DFT results

compound & space group & functional & LiZnP–LiZnAs mixing energy (F$\bar{4}$3m endmembers as reference) [meV atom⁻¹] \\
\hline
Li2Zn2AsP & P-4m2 & PBE & 5.065 \\